Calculated properties

formula, space group, case, theory, remark, result
TlAgAlF7, Imma, -, r2SCAN+rVV10, or more, hole mass in the heaviest direction 50 mₑ
Ti3Cr2Ge3, P63/mcm, -, DFT (PBEsol), -, shear modulus 67 GPa; Young's modulus 177 GPa
Au2InAlTe4, I222, temperature: 300, "derived from AMSET without the carriers' screening of phonons (r2SCAN's bands fitted to HSE06's, with spin-orbit coupling), and from the phonons' Boltzmann equation (r2SCAN+rVV10)", -, peak figure of merit with holes at 600 K for the lattice scaled from 300 K 0.84
BaSrCuO3, Imm2, -, r2SCAN+U, -, volume 15.8 Å³ per atom